First-principles data

Formula	Symmetry	Case	Functional	Remark	E_form [eV]
GaAl3As4	P3m1	neutral Al vacancy (site 5 of 6), 64-atom cell, from the pure elements	GGA-PBEsol	-	3.8
Pt1 Rh1	No. 129	neutral point defect v(Rh), 32-atom simulation cell, Rh-rich chemical potentials	r²SCAN+SOC	doubtful: it includes the strain energy of another functional's geometry	1.2
Mg2 Sn4 Sr1	No. 2	neutral point defect v(Sr), pure-element reservoirs, 28-atom supercell	r²SCAN+SOC	doubtful: it includes the strain energy of another functional's geometry	2.3
ZrPtSe2Te2	P3m1	neutral Zr-on-Pt antisite (next to 3 Se and 3 Te), 36-atom cell, from the pure elements	r²SCAN+rVV10	-	-1.5
Mo1 N6 W5	No. 156	neutral point defect v(N) (site 3 of 6), pure-element reservoirs, 48-atom supercell	GGA-PBEsol	-	1.8
ordered Sn0.125Ge0.875Se	No. 6	neutral point defect v(Se) (site 5 of 8), pure-element reservoirs, 32-atom supercell	r²SCAN+rVV10	-	2.2
La5Co2Ge	Fmmm	neutral Ge-on-Co antisite, 32-atom cell, from the pure elements	r²SCAN+rVV10	-	-2.5
K2MgC2O6	R-3m	neutral O vacancy, 33-atom cell, from the pure elements	r²SCAN	doubtful: it includes the strain energy of another functional's geometry	5.1
Ca2MgGa3Al4	P-4m2	neutral Ca vacancy, 30-atom cell, from the pure elements	r²SCAN	-	2.5
Cu1 Ir9 V2	No. 123	neutral point defect Va(Ir) (site 4 of 4), pure-element reservoirs, 48-atom supercell	r²SCAN	-	2.2
Sc2Rh4Pt2B	I4/mmm	neutral Rh-on-Pt antisite, 36-atom cell, from the pure elements	r²SCAN	-	0.5
Cu1 Ni1 Si2 Y1	No. 119	neutral point defect Cu(i), pure-element reservoirs, 25-atom supercell	mBEEF	doubtful: it includes the strain energy of another functional's geometry	2.8
S1 Se1 Ta1	-	neutral point defect v(Se) in a sheet, pure-element reservoirs, 36-atom supercell	r²SCAN	doubtful	1.3
ordered Hf0.5Zr0.5Cr2	No. 216	neutral point defect v(Hf), pure-element reservoirs, 24-atom supercell	MS2	doubtful: it includes the strain energy of another functional's geometry	5.5
Cu1 O1 Sc3	No. 63	neutral point defect v(O), pure-element reservoirs, 30-atom supercell	HSE	doubtful: it includes the strain energy of another functional's geometry	6.4
ordered Ba0.5Sr0.25Ca0.25	No. 99	neutral point defect Ba(i), pure-element reservoirs, 32-atom supercell	r²SCAN+SOC	doubtful: it includes the strain energy of another functional's geometry	1.5
Al1 As6 Ga6 Sb1	No. 160	neutral point defect v(As) (site 5 of 6), pure-element reservoirs, 42-atom supercell	HSE	doubtful: it includes the strain energy of another functional's geometry	3.8
Ag5 Pt7	No. 25	neutral point defect v(Pt) (site 2 of 5), 36-atom simulation cell, Pt-rich chemical potentials	GGA-PBEsol	-	1.1
O4 Pt1 Ru1	No. 109	neutral point defect v(Pt), pure-element reservoirs, 24-atom supercell	r²SCAN+D3(BJ)	-	3.4
Au4 Ge1 P10	No. 160	neutral point defect v(Au) (4-fold site), pure-element reservoirs, 30-atom supercell	TM	doubtful: it includes the strain energy of another functional's geometry	0.6
La6SiGe2Se3	C2/m	neutral Si-on-Ge antisite, 36-atom cell, from the pure elements	PET-OMat-S (machine-learned potential)	-	0.4
MgScNi	P4/mmm	neutral Ni vacancy, 24-atom cell, from the pure elements	r²SCAN-L	doubtful: it includes the strain energy of another functional's geometry	1.2
Mo3 P7 Ta2 W2	No. 156	neutral point defect Mo(P) (site 4 of 7), pure-element reservoirs, 56-atom supercell	GAM	doubtful: it includes the strain energy of another functional's geometry	5.1
In3 Ir1	No. 63	neutral point defect v(Ir), 24-atom simulation cell, In-rich chemical potentials	GGA-PBEsol	-	0.3